Computed values

GaTaO4 (space group Immm, #71)
functional: SevenNet-0 (machine-learned potential)
volume: 11.3 Å³ per atom

NbWSe5 (space group P21/m, #11), +0.8% biaxial strain in the (100) plane
functional: PBEsol+DMFT
largest lasting moment of a d shell in the paramagnet: 0.128 μB
largest instantaneous moment of a d shell: 1.685 μB
mass enhancement of the quasiparticles: 1.079

Ba2Y2S5 (space group Ima2, #46)
functional: r²SCAN
mean electron mass: 0.47 electron masses

Ti7Ni (space group I4/mmm, #139)
functional: HSE06
calculated band gap: 0.00 eV

YMnNiGe2 (space group I-4m2, #119)
functional: PBEsol+DMFT
largest lasting moment of a d shell in the paramagnet: 2.545 μB
largest instantaneous moment of a d shell: 2.968 μB

Cs2NaP (space group P63/mmc)
functional: vdW-DF3-opt2
hole mass (harmonic mean over directions): 2.337 m_e
shear modulus (Hill average): 7.00 GPa
Young's modulus (Hill average): 17.55 GPa
elastic constant C11: 28.59 GPa
elastic constant C12: 11.27 GPa

Nb2Ni (space group Fmmm, #69), Fmm2 order
functional: HSE06
density of states within about 0.4 eV of the Fermi level: 0.650 states/eV per atom

ordered NaSbSe0.5S1.5 (space group R-3m, #166)
functional: PET-OMAD-S (machine-learned potential)
elastic Debye temperature: 276.2 K